Relaxed structures from a DFT study of these cases:
- an O vacancy with added H near the interface of orthorhombic Hf0.5Zr0.5O2(100) on amorphous SiO2
- an O vacancy near the interface of orthorhombic Hf0.5Zr0.5O2(100) on amorphous SiO2

They can include metastable forms and reference structures, such as a clean host or a free molecule. Learned potentials proposed many of the starting structures, and made any amorphous part.

A periodic cell (HHf25O173Si37Zr25, charge +3), relaxed in HSE06:
261
Lattice="11.3069 0 0 0.0483 11.343 0 0 0 25.8547" pbc="T T T"
O 11.149 10.239 0.033
O 2.854 5.973 0.087
O 6.696 1.055 0.23
O 4.937 7.639 0.224
O 7.244 8.831 0.242
O 9.268 1.884 0.303
O 0.318 6.748 0.263
O 2.407 10.882 0.343
O 4.845 4.086 0.414
Zr 2.385 1.795 0.916
Zr 9.093 4.096 0.926
Hf 1.077 4.946 0.884
Hf 3.516 9.243 0.967
Zr 11.246 8.557 1.14
Zr 4.607 5.816 1.232
Hf 8.189 7.364 1.35
Zr 6.786 10.651 1.265
Hf 10.428 0.577 1.409
Hf 5.878 2.753 1.376
O 8.75 10.729 1.749
O 4.2 1.591 1.79
O 10.889 3.708 1.836
O 1.819 8.423 1.83
O 6.55 6.175 1.852
O 7.659 3.306 2.447
O 1.991 3.369 2.442
O 5.273 10.067 2.392
O 0.881 1.073 2.45
O 9.856 7.913 2.518
O 3.15 5.56 2.582
O 8.852 5.592 2.575
O 4.104 7.907 2.676
O 11 10.2 2.668
O 6.426 1.007 2.793
O 0.662 6.159 2.909
O 7.444 8.674 2.945
O 5.264 4.03 3.014
O 2.96 10.739 3.014
O 9.763 1.612 3.105
Zr 2.345 7.3 3.537
Zr 4.524 0.47 3.574
Zr 0.216 2.833 3.573
Zr 7.034 5.093 3.608
Zr 9.22 9.688 3.658
Hf 3.395 4.058 3.945
Hf 5.608 8.575 3.934
Hf 1.212 10.876 3.948
Hf 7.921 1.801 4.011
Hf 10.259 6.302 3.97
O 3.506 1.982 4.476
O 10.329 4.26 4.513
O 5.817 6.511 4.472
O 1.251 8.796 4.484
O 8.094 11.092 4.522
O 0.502 1.276 5.034
O 9.562 8.099 5.029
O 5.051 10.334 5.011
O 7.284 3.563 5.066
O 2.754 5.803 5.053
O 1.658 3.545 5.197
O 8.443 5.84 5.226
O 10.692 10.387 5.257
O 6.241 1.289 5.445
O 4.01 8.059 5.374
O 6.973 8.821 5.65
O 9.174 2.049 5.749
O 4.68 4.252 5.72
O 0.17 6.555 5.679
O 2.473 11.09 5.705
Zr 2.303 1.793 6.219
Zr 4.604 6.266 6.206
Zr 0.044 8.655 6.203
Zr 6.867 10.832 6.248
Zr 9.094 4.09 6.252
Hf 1.336 5.145 6.54
Hf 10.358 0.647 6.576
Hf 8.132 7.451 6.561
Hf 3.644 9.681 6.605
Hf 5.885 2.881 6.675
O 10.932 4.012 7.141
O 1.892 8.552 7.085
O 4.1 1.864 7.208
O 6.398 6.342 7.173
O 8.662 10.896 7.18
O 0.804 1.197 7.622
O 3.106 5.706 7.632
O 9.886 8.009 7.627
O 5.387 10.287 7.631
O 7.622 3.508 7.732
O 11.027 10.272 7.844
O 1.982 3.441 7.87
O 8.784 5.753 7.853
O 6.422 1.314 8.153
O 4.161 8.144 8.159
O 0.73 6.28 8.3
O 7.515 8.635 8.35
O 3.018 10.915 8.323
O 9.765 1.815 8.414
O 5.263 4.115 8.504
Zr 2.336 7.468 8.774
Zr 4.621 0.668 8.901
Zr 0.149 2.943 8.879
Zr 6.981 5.298 8.886
Zr 9.226 9.805 8.89
Hf 3.383 4.115 9.157
Hf 10.202 6.526 9.158
Hf 1.18 10.979 9.152
Hf 5.743 8.807 9.332
Hf 7.968 1.937 9.369
O 1.266 8.902 9.65
O 10.413 4.487 9.81
O 5.712 6.673 9.824
O 8.23 11.282 9.883
O 3.645 2.132 10.011
O 0.627 1.379 10.203
O 9.679 8.226 10.245
O 5.326 10.625 10.209
O 2.936 5.915 10.268
O 7.392 3.8 10.398
O 8.463 6.068 10.425
O 10.728 10.538 10.436
O 1.654 3.701 10.47
O 6.485 1.512 11
O 0.2 6.649 11.023
O 7.141 8.973 11.007
O 2.322 11.071 11.003
O 9.327 2.324 11.104
O 4.317 8.484 11.189
Zr 9.193 4.366 11.431
Zr 0.167 8.812 11.444
Zr 2.252 1.741 11.532
Zr 4.565 6.583 11.5
O 4.715 4.3 11.551
Hf 1.364 5.255 11.706
Zr 6.931 10.899 11.674
Hf 10.242 0.626 11.817
Hf 8.306 7.589 11.919
Hf 6.296 3.107 12.125
H 3.942 3.96 12.123
O 6.431 6.338 12.304
O 1.866 8.64 12.264
Hf 3.335 9.941 12.39
O 8.526 0.055 12.575
O 10.988 4.223 12.565
O 0.508 1.838 12.743
O 2.781 3.431 12.857
O 2.754 6.188 12.875
O 9.944 8.346 12.881
O 8.947 5.858 12.99
O 11.06 10.491 13.046
O 3.282 0.711 13.054
O 5.418 10.778 13.13
O 7.887 3.716 13.256
O 5.425 2.098 13.514
Si 0.064 3.094 13.697
O 7.318 8.18 13.677
Si 6.353 6.948 13.85
Si 4.688 0.713 13.916
O 4.741 7.158 13.971
Si 10.44 9.379 14.078
Si 8.239 5.029 14.214
O 2.966 9.704 14.337
Si 3.319 6.45 14.406
Si 2.668 3.677 14.492
O 1.086 3.997 14.564
O 10.358 2.366 14.691
O 6.873 5.729 14.769
O 0.422 8.71 14.762
O 3.533 4.957 14.965
O 9.276 9.636 15.152
Si 1.949 8.913 15.289
O 2.896 2.42 15.425
O 2.505 7.369 15.398
O 4.657 0.653 15.537
O 9.209 4.918 15.467
O 0.216 0.266 15.933
Si 10.747 1.671 16.135
Si 4.066 1.898 16.425
O 9.561 7.378 16.436
O 5.066 3.167 16.556
Si 9.225 8.958 16.653
O 1.768 9.613 16.736
O 9.33 1.366 16.803
Si 9.564 5.814 16.81
O 0.333 2.687 17.025
Si 0.507 10.541 17.161
O 10.95 5.182 17.312
O 7.477 3.083 17.412
O 7.786 9.131 17.408
O 10.46 9.669 17.421
Si 6.005 3.585 17.807
O 3.536 1.517 17.9
Si 8.634 2.162 18.023
O 8.557 5.54 18.003
Si 11.122 3.777 18.12
O 6.043 5.165 18.177
O 0.755 0.079 18.48
O 9.761 3.108 18.713
Si 7.07 8.879 18.882
O 7.99 1.049 18.965
Si 7.327 5.792 18.992
O 5.489 2.739 19.074
O 5.452 8.967 19.14
O 0.811 4.115 19.329
O 7.37 7.358 19.285
Si 4.174 1.855 19.374
O 1.24 6.779 19.612
O 0.673 9.341 19.903
O 7.742 9.927 19.896
Si 0.321 10.899 19.942
O 4.599 0.485 20.085
O 10.061 11.096 20.059
Si 8.496 11.331 20.089
Si 1.189 5.322 20.329
O 7.477 5.013 20.391
O 3.098 8.537 20.382
O 3.263 2.639 20.464
Si 1.536 8.129 20.472
Si 4.69 8.698 20.572
O 2.661 5.097 20.93
O 0.964 0.37 21.13
O 5.094 4.315 21.253
O 5.26 7.384 21.333
O 8.096 0.663 21.482
Si 3.574 3.899 21.464
O 0.183 5.416 21.606
O 5.025 9.877 21.634
Si 4.644 0.101 21.662
Si 6.618 4.55 21.68
O 0.956 7.887 21.973
O 7.261 3.164 22.188
O 3.242 0.342 22.378
Si 7.228 1.578 22.442
Si 1.673 0.592 22.543
O 5.72 1.01 22.456
Si 0.413 6.559 22.74
O 6.551 5.702 22.828
Si 5.512 6.951 22.869
O 1.387 2.071 23.142
O 3.345 3.666 23.057
O 4.125 6.627 23.631
O 10.377 6.687 23.631
O 6.193 8.159 23.741
O 1.184 10.874 23.661
O 1.604 6.216 23.771
O 7.995 1.366 23.852
Si 2.482 2.805 24.112
Si 2.825 6.902 24.58
O 3.282 1.704 24.972
O 2.676 8.429 25.106
Si 10.167 6.399 25.22
Si 5.874 8.651 25.219
Si 1.094 11.066 25.236
Si 7.875 1.891 25.325
O 1.831 3.531 25.478
O 10.654 4.757 25.51
O 5.2 10.074 25.614
O 7.39 3.391 25.688
O 0.552 1.186 25.779
O 8.62 5.86 25.806
O 9.656 7.941 25.816

A periodic cell (HHf25O173Si37Zr25, net moment 1 μB), relaxed in HSE06:
261
Lattice="11.3069 0 0 0.0483 11.343 0 0 0 25.8547" pbc="T T T"
O 9.7 7.957 0.021
O 2.89 5.98 0.144
O 11.214 10.226 0.053
O 6.762 1.039 0.187
O 4.963 7.629 0.229
O 9.328 1.872 0.295
O 0.364 6.762 0.312
O 7.279 8.823 0.251
O 4.905 4.108 0.412
O 2.463 10.903 0.376
Zr 2.42 1.806 0.965
Zr 9.133 4.1 0.961
Hf 1.109 4.963 0.977
Hf 3.568 9.276 1.066
Zr 11.306 8.566 1.204
Zr 4.654 5.821 1.291
Zr 6.848 10.66 1.289
Hf 10.473 0.576 1.441
Hf 5.92 2.759 1.371
Hf 8.235 7.369 1.398
O 4.25 1.587 1.788
O 8.804 10.724 1.752
O 10.93 3.688 1.852
O 6.599 6.175 1.865
O 1.871 8.434 1.891
O 7.7 3.296 2.431
O 5.329 10.058 2.408
O 0.944 1.057 2.459
O 2.028 3.368 2.469
O 3.204 5.551 2.641
O 8.9 5.584 2.583
O 9.916 7.9 2.559
O 4.166 7.883 2.655
O 11.04 10.201 2.693
O 6.481 0.993 2.757
O 0.719 6.13 2.924
O 7.499 8.674 2.945
O 5.303 4.018 3.005
O 3.028 10.714 3.022
O 9.81 1.606 3.101
Zr 4.601 0.476 3.616
Zr 0.27 2.816 3.624
Zr 7.071 5.085 3.649
Zr 2.438 7.299 3.615
Zr 9.281 9.664 3.723
Hf 7.965 1.785 4.021
Hf 3.445 4.048 4.018
Hf 10.323 6.271 4.014
Hf 5.666 8.561 3.957
Hf 1.27 10.849 3.982
O 3.544 1.964 4.476
O 10.378 4.223 4.517
O 5.848 6.509 4.463
O 1.284 8.77 4.503
O 8.13 11.077 4.53
O 0.538 1.25 5.027
O 7.318 3.529 5.04
O 9.601 8.061 5.044
O 5.088 10.316 5.027
O 2.78 5.786 5.11
O 8.496 5.789 5.203
O 1.714 3.516 5.254
O 3.97 8.054 5.256
O 10.742 10.342 5.272
O 6.234 1.26 5.367
O 7.006 8.802 5.634
O 9.215 2.003 5.728
O 4.709 4.236 5.716
O 0.223 6.508 5.703
O 2.508 11.068 5.704
Zr 2.339 1.768 6.294
Zr 9.129 4.048 6.284
Zr 4.589 6.314 6.274
Zr 0.104 8.597 6.273
Zr 6.885 10.845 6.283
Hf 10.399 0.608 6.599
Hf 8.159 7.399 6.567
Hf 3.669 9.655 6.604
Hf 5.863 2.845 6.671
Hf 1.39 5.112 6.661
O 6.443 6.229 7.085
O 1.948 8.551 7.134
O 4.148 1.72 7.211
O 10.973 3.98 7.162
O 8.697 10.836 7.186
O 0.862 1.106 7.589
O 9.924 7.927 7.62
O 7.634 3.41 7.661
O 3.166 5.65 7.693
O 5.429 10.203 7.652
O 8.802 5.668 7.815
O 4.29 7.956 7.848
O 11.055 10.2 7.828
O 6.517 1.137 8.026
O 2.006 3.4 7.994
O 0.793 6.275 8.334
O 7.545 8.54 8.253
O 9.804 1.77 8.358
O 5.245 3.961 8.435
O 3.101 10.809 8.368
Zr 6.972 5.217 8.864
Zr 2.531 7.415 8.886
Zr 9.245 9.698 8.873
Zr 4.757 0.588 8.993
Zr 0.16 2.904 8.966
Hf 1.241 10.837 9.138
Hf 10.249 6.354 9.18
Hf 5.724 8.665 9.238
Hf 7.997 1.881 9.32
Hf 3.451 4.021 9.375
O 5.701 6.57 9.685
O 1.295 8.796 9.662
O 10.361 4.367 9.814
O 3.609 1.98 10.003
O 8.433 11.264 9.973
O 0.634 1.225 10.099
O 7.298 3.667 10.242
O 9.68 8.119 10.2
O 2.786 5.809 10.296
O 5.2 10.401 10.266
O 8.387 5.976 10.383
O 10.778 10.353 10.364
O 3.922 8.182 10.522
O 6.327 1.335 10.728
O 1.661 3.543 10.702
O 7.196 8.99 10.741
O 9.251 2.232 11.046
O 0.107 6.59 10.984
O 2.363 10.934 11.108
O 4.714 4.29 11.223
Zr 0.181 8.673 11.434
Zr 2.182 1.61 11.514
Zr 4.474 6.426 11.479
Hf 10.021 0.45 11.612
Zr 8.949 4.271 11.579
Hf 8.325 7.58 11.748
Zr 6.829 10.77 11.729
Hf 6.152 3.042 11.918
Hf 1.242 5.287 11.903
O 6.41 6.612 12.145
O 1.874 8.321 12.293
Hf 3.397 9.571 12.29
O 10.832 4.069 12.541
O 0.285 1.557 12.586
O 8.449 11.323 12.607
O 9.906 8.287 12.849
O 3.051 5.853 12.938
O 10.96 10.427 12.947
O 8.792 6.007 13.035
O 5.141 10.697 13.049
O 3.414 1.313 13.05
O 4.617 7.952 13.133
O 7.22 8.73 13.248
O 7.311 4.112 13.277
O 5.955 1.716 13.383
Si 0.192 2.915 13.428
O 1.767 3.426 13.438
Si 6.147 7.579 13.481
O 0.773 6.056 13.731
Si 4.737 0.768 13.817
H 4.223 3.62 14.014
Si 10.34 9.367 14.008
O 2.711 10.011 14.127
Si 7.778 5.42 14.162
Si 2.226 6.27 14.354
Si 2.905 3.639 14.644
O 6.582 6.481 14.618
O 10.852 2.667 14.84
O 0.321 8.828 14.803
Si 1.891 9.079 15.142
O 9.192 9.619 15.126
O 2.569 7.604 15.164
O 2.631 5.05 15.358
O 4.612 0.77 15.454
O 8.589 5.114 15.519
O 2.675 2.439 15.691
O 0.27 0.337 15.977
Si 10.926 1.787 16.19
Si 3.987 1.885 16.463
O 9.516 7.411 16.495
O 9.392 1.572 16.629
O 4.932 3.22 16.601
Si 9.208 8.995 16.64
O 1.8 9.676 16.665
Si 9.354 5.833 16.759
O 10.735 5.044 17.054
Si 0.532 10.556 17.145
O 0.417 2.66 17.288
O 7.398 3.091 17.336
O 7.782 9.191 17.443
O 10.451 9.726 17.394
Si 5.957 3.629 17.786
Si 8.602 2.194 17.886
O 3.633 1.404 17.967
Si 10.995 3.839 18.118
O 8.585 5.611 18.142
O 6.042 5.205 18.168
O 0.798 0.029 18.509
O 8.009 0.976 18.745
O 9.644 3.135 18.705
Si 7.061 8.945 18.907
Si 7.286 5.841 19.032
O 5.5 2.807 19.094
O 5.447 9.088 19.195
O 0.599 4.338 19.328
O 7.283 7.412 19.316
Si 4.232 1.866 19.414
O 1.25 6.897 19.682
O 7.78 9.97 19.925
Si 8.429 0.075 20.011
O 0.557 9.383 20.041
Si 0.303 10.959 19.974
O 10.054 11.257 20.08
O 4.744 0.565 20.191
O 7.411 5.069 20.435
Si 1.123 5.433 20.362
O 3.071 8.701 20.415
O 3.262 2.647 20.46
Si 1.527 8.232 20.561
Si 4.674 8.793 20.615
O 2.59 5.082 20.905
O 0.971 0.419 21.159
O 7.989 0.864 21.32
O 5.033 4.374 21.27
O 5.197 7.448 21.354
Si 3.521 3.914 21.47
Si 6.549 4.611 21.719
O 0.161 5.526 21.663
O 5.03 9.929 21.716
Si 4.685 0.159 21.76
O 1.025 7.95 22.079
O 7.184 3.241 22.265
O 3.25 0.425 22.386
Si 7.23 1.65 22.468
Si 1.677 0.635 22.58
O 5.752 1.02 22.611
O 6.502 5.771 22.849
Si 0.442 6.626 22.827
Si 5.471 7.023 22.896
O 3.303 3.688 23.061
O 1.365 2.105 23.18
O 4.097 6.68 23.652
O 10.4 6.75 23.696
O 1.232 10.891 23.686
O 8.102 1.409 23.81
O 1.623 6.232 23.838
O 6.178 8.219 23.75
Si 2.472 2.83 24.159
Si 2.836 6.934 24.665
O 3.293 1.719 24.975
O 2.681 8.458 25.174
Si 7.945 1.889 25.314
Si 10.206 6.419 25.285
Si 5.895 8.662 25.259
Si 1.152 11.067 25.273
O 1.858 3.55 25.527
O 10.7 4.781 25.549
O 7.452 3.386 25.67
O 5.228 10.084 25.652
O 0.597 1.187 25.795
O 8.659 5.87 25.829

A periodic cell (HHf25O173Si37Zr25, charge -1), relaxed in HSE06:
261
Lattice="11.3069 0 0 0.0483 11.343 0 0 0 25.8547" pbc="T T T"
O 9.724 7.955 0.006
O 11.242 10.217 0.05
O 2.906 5.969 0.136
O 6.759 1.049 0.207
O 4.986 7.622 0.223
O 7.3 8.822 0.229
O 9.334 1.88 0.29
O 0.388 6.765 0.29
O 4.904 4.105 0.417
O 2.491 10.901 0.365
Zr 2.437 1.82 0.944
Zr 9.142 4.116 0.978
Hf 1.125 4.961 0.966
Hf 3.593 9.273 1.056
Zr 11.327 8.561 1.206
Zr 4.673 5.821 1.295
Zr 6.866 10.658 1.29
Hf 10.491 0.584 1.442
Hf 5.931 2.771 1.395
Hf 8.252 7.38 1.396
O 8.824 10.734 1.739
O 4.259 1.596 1.774
O 10.94 3.7 1.852
O 6.62 6.181 1.861
O 1.896 8.439 1.873
O 2.047 3.394 2.425
O 5.341 10.075 2.4
O 0.967 1.078 2.454
O 7.721 3.311 2.451
O 3.223 5.575 2.646
O 8.916 5.604 2.586
O 9.927 7.917 2.557
O 4.187 7.905 2.658
O 11.061 10.216 2.691
O 6.495 1.009 2.754
O 0.732 6.154 2.916
O 7.511 8.697 2.932
O 5.323 4.043 3.002
O 3.044 10.727 3.028
O 9.83 1.612 3.1
Zr 4.618 0.494 3.622
Zr 0.292 2.836 3.623
Zr 2.458 7.324 3.624
Zr 7.095 5.111 3.664
Zr 9.304 9.683 3.733
Hf 7.985 1.801 4.031
Hf 3.461 4.076 4.021
Hf 10.342 6.295 4.025
Hf 5.685 8.588 3.972
Hf 1.291 10.872 3.993
O 3.552 1.992 4.456
O 10.386 4.24 4.511
O 5.874 6.534 4.463
O 1.3 8.79 4.497
O 8.143 11.093 4.515
O 0.557 1.279 5.039
O 5.108 10.342 5.028
O 7.339 3.556 5.056
O 2.8 5.818 5.113
O 9.617 8.091 5.052
O 1.719 3.552 5.208
O 8.519 5.82 5.215
O 6.246 1.287 5.331
O 3.999 8.078 5.267
O 10.772 10.369 5.277
O 7.017 8.819 5.65
O 9.226 2.018 5.742
O 4.726 4.265 5.701
O 0.237 6.534 5.7
O 2.522 11.09 5.71
Zr 2.356 1.807 6.29
Zr 9.153 4.077 6.302
Zr 4.622 6.344 6.292
Zr 0.126 8.631 6.292
Zr 6.9 10.887 6.297
Hf 10.419 0.626 6.63
Hf 8.172 7.432 6.6
Hf 3.687 9.683 6.632
Hf 5.903 2.874 6.661
Hf 1.416 5.141 6.656
O 6.474 6.246 7.096
O 1.972 8.55 7.126
O 8.736 10.824 7.144
O 4.178 1.741 7.174
O 10.993 3.997 7.157
O 0.888 1.148 7.628
O 9.951 7.956 7.633
O 7.677 3.436 7.694
O 3.197 5.675 7.691
O 5.451 10.238 7.654
O 8.825 5.697 7.834
O 6.555 1.172 7.945
O 2.054 3.407 7.878
O 4.314 7.988 7.872
O 11.093 10.237 7.853
O 0.818 6.279 8.329
O 7.569 8.567 8.308
O 9.823 1.753 8.393
O 5.301 3.975 8.395
O 3.103 10.821 8.375
Zr 0.247 2.892 8.932
Zr 7 5.233 8.91
Zr 2.555 7.44 8.902
Zr 9.269 9.747 8.897
Zr 4.785 0.648 8.978
Hf 10.276 6.414 9.193
Hf 1.276 10.868 9.221
Hf 7.993 1.909 9.32
Hf 3.486 4.05 9.336
Hf 5.753 8.708 9.297
O 5.76 6.615 9.678
O 1.277 8.798 9.655
O 10.358 4.349 9.803
O 3.562 2 9.95
O 8.249 11.244 9.851
O 0.614 1.255 10.189
O 9.675 8.156 10.219
O 2.803 5.832 10.273
O 5.197 10.465 10.254
O 7.394 3.713 10.354
O 8.479 5.982 10.397
O 10.751 10.395 10.4
O 1.607 3.583 10.482
O 3.951 8.204 10.549
O 6.233 1.441 10.565
O 7.085 8.965 10.923
O 4.731 4.314 11.036
O 0.1 6.534 11.001
O 9.204 2.191 11.123
O 2.311 10.91 11.142
Zr 9.13 4.276 11.489
Zr 4.506 6.412 11.478
Zr 0.202 8.653 11.452
Zr 2.218 1.722 11.582
Zr 6.838 10.977 11.647
Hf 10.194 0.484 11.729
Hf 8.306 7.578 11.821
Hf 1.336 5.197 11.874
Hf 6.047 3.056 12.018
O 6.451 6.425 12.139
O 1.894 8.315 12.286
Hf 3.422 9.586 12.297
O 8.578 11.126 12.487
O 10.872 3.962 12.589
O 0.394 1.566 12.736
O 3.608 1.073 12.892
O 2.354 3.412 12.897
O 3.063 5.913 12.883
O 9.949 8.237 12.872
O 8.848 5.854 12.975
O 11.071 10.365 12.986
O 6.225 1.319 13.1
O 5.254 10.461 13.082
O 7.562 3.843 13.159
O 4.699 7.806 13.172
H 4.967 3.532 13.452
O 7.37 8.329 13.516
Si 6.179 7.293 13.551
Si 4.902 0.605 13.729
Si 0.054 2.862 13.71
O 0.805 5.919 13.71
Si 10.394 9.315 14.023
Si 7.858 5.184 14.09
O 2.767 9.886 14.177
Si 2.264 6.148 14.329
Si 2.083 3.426 14.539
O 6.552 6.064 14.585
O 10.217 2.274 14.709
O 0.346 8.716 14.825
O 9.252 9.647 15.127
O 2.59 4.816 15.213
O 2.564 7.453 15.215
Si 1.921 8.952 15.164
O 4.809 0.815 15.346
O 2.704 2.253 15.447
O 8.706 4.97 15.449
O 0.15 0.23 15.962
Si 10.641 1.608 16.128
Si 4.039 1.925 16.267
O 9.443 7.372 16.388
O 4.924 3.282 16.466
Si 9.205 8.961 16.607
Si 9.356 5.797 16.682
O 1.803 9.607 16.666
O 9.243 1.288 16.856
O 0.223 2.634 17.038
O 10.762 5.09 17.049
Si 0.519 10.475 17.127
O 7.369 3.084 17.306
O 7.778 9.178 17.411
O 10.468 9.6 17.414
Si 5.913 3.665 17.677
O 3.651 1.44 17.787
Si 8.503 2.174 17.975
Si 10.964 3.801 18.016
O 6.014 5.239 18.074
O 8.554 5.589 18.051
O 0.861 11.311 18.482
O 9.617 3.142 18.66
Si 7.266 5.832 18.95
Si 7.042 8.923 18.863
O 7.829 1.123 18.981
O 5.426 2.869 18.991
O 5.421 9.033 19.138
O 0.611 4.242 19.235
Si 4.19 1.876 19.263
O 7.294 7.396 19.28
O 1.17 6.841 19.621
O 7.721 9.965 19.891
Si 0.258 10.918 19.93
O 10.006 11.237 19.917
O 0.51 9.343 20.043
Si 8.384 0.054 20.051
O 4.697 0.574 20.058
O 3.214 2.628 20.339
O 7.373 5.037 20.343
Si 1.098 5.361 20.283
O 3.034 8.619 20.333
Si 1.485 8.169 20.504
Si 4.634 8.757 20.555
O 2.586 5.059 20.805
O 0.856 0.38 21.158
O 5.012 4.31 21.232
O 5.18 7.445 21.336
Si 3.489 3.868 21.38
O 8.083 0.686 21.481
Si 4.633 0.175 21.63
Si 6.535 4.565 21.638
O 0.179 5.441 21.626
O 4.954 9.939 21.617
O 1.023 7.873 22.029
O 7.206 3.189 22.138
O 3.2 0.457 22.263
Si 7.219 1.61 22.447
Si 1.631 0.617 22.543
O 5.716 1.021 22.483
O 6.497 5.73 22.77
Si 0.457 6.551 22.792
Si 5.476 6.992 22.867
O 3.24 3.645 22.969
O 1.308 2.079 23.158
O 4.116 6.639 23.642
O 10.421 6.699 23.671
O 6.188 8.182 23.731
O 1.263 10.872 23.678
O 8.027 1.445 23.832
O 1.644 6.197 23.813
Si 2.436 2.814 24.112
Si 2.85 6.912 24.649
O 3.272 1.713 24.925
O 2.71 8.439 25.149
Si 5.913 8.648 25.241
Si 7.934 1.908 25.339
Si 10.226 6.415 25.274
Si 1.177 11.06 25.267
O 1.852 3.553 25.484
O 10.71 4.779 25.552
O 5.248 10.073 25.631
O 7.45 3.405 25.702
O 0.612 1.179 25.786
O 8.674 5.876 25.825
